| crystal | space group | case | theory | remark | result | experiment |
|---|---|---|---|---|---|---|
| tetragonal V2OCl2 | I4/mmm | - | r²SCAN | - | net spin moment 0.0 μB/atom | - |
| zircon-type LuAsO4 | - | - | r²SCANh | - | computed Eg 5.8 eV | - |
| tetragonal PuNaK2F8 | I4/mmm | - | r²SCAN | the magnetic order is undecided | largest atomic magnetic moment 2.76 μ_B; μ0M 0.19 T; energy advantage of parallel spin alignment over the best alternative arrangement 0.0 meV per magnetic atom | - |
| CsCuTh(CN2)3 | P63 | - | r²SCANh | - | computed Eg 3.2 eV | - |
| triclinic NbBr2Cl2 | P-1 | - | HSE | - | computed Eg (direct) 1.45 eV | - |
| rhombohedral BeCN2 | R3m | - | HSE | - | computed Eg (direct) 6.16 eV | - |
| AgB5S8 | P-42m | - | r²SCAN | - | formation enthalpy -0.4 eV per atom | - |
| hexagonal MoCs2O4 | P63mc | - | GGA-PBE | - | density 3.76 g/cc; energy relative to the most stable decomposition products 27 meV atom⁻¹; atomisation energy per atom 5.01 eV per atom | MoCs2O4 (orthorhombic, Pnma): density = 4.38 g/cm³ (298 K) |
| rock salt TlCl | Fm-3m | - | r²SCAN+rVV10 | - | B0 25 GPa | TlCl (Pm-3m): bulk modulus = 23.6 GPa |
| rhombohedral Ir2UBa | R-3m | - | HSE | - | computed Eg 0.0 eV | - |
| SrZnAsF | P4/nmm | - | DD-r²SCANH with spin-orbit coupling | - | computed Eg 1.7 eV | - |
| rhombohedral InLuN2 | R-3m | gap: HSE06, wavelength: 589, thickness: 500 | r²SCAN with independent particles and HSE06's gap, at long wavelengths | - | static refractive index in the independent-particle approximation 2.66; IPA birefringence Δn(0) in the static limit 0.082 | - |